First-principles data

At the MACE-MPA-0 (machine-learned potential) level, the (11-20) facet of HgAs2O6 [P-31m] (film thickness 7.4 Å) shows a surface formation energy of 0.41 J/m².
According to PET-OMAD-S (machine-learned potential), the (110) facet of germanium diselenide [I-42d] (film thickness 8.5 Å) has a surface formation energy of 0.51 J/m².
At the PET-MAD-S 1.6 (machine-learned potential) level, the (001) facet of indium(I) chloride [Cmcm] (film thickness 6.7 Å) shows a surface formation energy of 0.19 J/m².
According to PET-OMat-S (machine-learned potential), the (010) facet of In3P2Sb [Imm2] (film thickness 13.1 Å) has a surface formation energy of 0.56 J/m².
At the PET-MAD-S 1.6+D3(BJ) (machine-learned potential) level, the (110) facet of chalcopyrite copper gallium selenide (film thickness 4.0 Å) shows a surface formation energy of 0.51 J/m².
According to LDA, the (010) surface of InGa2P3 [Imm2] (11.8 Å film) (remark: doubtful: it includes the strain energy of another functional's geometry) has a surface formation energy of 0.98 J/m².
According to PET-OMat-S (machine-learned potential), the (10-10) surface of NiPt [R-3m] (6.2 Å film) has a surface formation energy of 2.10 J/m².
According to PET-OMat-S (machine-learned potential), the (010) surface of CdHg2Te3 [Imm2] (20.7 Å film) has a surface formation energy of 0.11 J/m².